{"compound": "Ca₄Ga₆O₁₃", "space_group": "I4̄3m, cubic", "method": "HSE12s", "remark": "without LO-TO splitting", "ω_max(Γ) [cm⁻¹]": 782}
{"compound": "TaMoS₃Te", "space_group": "P3m1, trigonal", "method": "rVV10", "remark": "without LO-TO splitting", "ω_max(Γ) [cm⁻¹]": 414}
{"compound": "Zn2GaNO2", "space_group": "Cmc21", "method": "HSE06", "remark": "without LO-TO splitting", "ω_max(Γ) [cm⁻¹]": 729}
{"compound": "MgIn₂ZnF₆", "space_group": "Fm3̄m, cubic", "method": "PBEsol", "remark": "without LO-TO splitting", "ω_max(Γ) [cm⁻¹]": 461}
{"compound": "Ca₂In₂S₅", "space_group": "P3̄m1, trigonal", "system": "biaxially strained by -0.8% in the (0001) plane", "method": "rVV10", "remark": "without LO-TO splitting", "ω_max(Γ) [cm⁻¹]": 395}
{"compound": "HfSnSe₄", "space_group": "P2/m, monoclinic", "system": "fixed HfTiSe₄ cell", "method": "vdW-DF2", "remark": "without LO-TO splitting", "ω_max(Γ) [cm⁻¹]": 212}
{"compound": "ScIrRhSi₂", "space_group": "I4̄m2, tetragonal", "method": "HSE06", "remark": "without LO-TO splitting", "ω_max(Γ) [cm⁻¹]": 538}
{"compound": "YRhBC", "space_group": "P4/nmm, tetragonal", "method": "PET-OMat-S (machine-learned potential)", "remark": "without LO-TO splitting", "ω_max(Γ) [cm⁻¹]": 1082}
{"compound": "VPd3", "space_group": "Pm-3m", "method": "optB88-vdW", "remark": "without LO-TO splitting", "ω_max(Γ) [cm⁻¹]": 209}
{"compound": "AuGa5", "space_group": "P-62m", "method": "r2SCAN", "remark": "without LO-TO splitting", "ω_max(Γ) [cm⁻¹]": 166}
{"compound": "Ag₂CuMg", "space_group": "Pmm2, orthorhombic", "method": "r2SCAN", "remark": "without LO-TO splitting", "ω_max(Γ) [cm⁻¹]": 255}
{"compound": "PtZn₂Al", "space_group": "P6₃/mmc, hexagonal", "method": "PBEsol", "remark": "without LO-TO splitting", "ω_max(Γ) [cm⁻¹]": 365}
{"compound": "In₂Ga₂SSe₃", "space_group": "Pm, monoclinic", "system": "biaxially strained by -1% in the (001) plane", "method": "HSE06+D3(BJ)", "remark": "without LO-TO splitting", "ω_max(Γ) [cm⁻¹]": 320}
{"compound": "LuSc₂S₃", "space_group": "P3̄m1, trigonal", "method": "HSE06", "remark": "without LO-TO splitting", "ω_max(Γ) [cm⁻¹]": 326}
{"compound": "Sn₇C", "space_group": "Pm, monoclinic", "system": "shear strain of +5.4% between the [001] and [010] directions", "method": "SevenNet-l3i5 (machine-learned potential)", "remark": "without LO-TO splitting", "ω_max(Γ) [cm⁻¹]": 390}
{"compound": "Cr₄C₅", "space_group": "I4/m, tetragonal", "method": "PBEsol", "remark": "without LO-TO splitting", "ω_max(Γ) [cm⁻¹]": 701}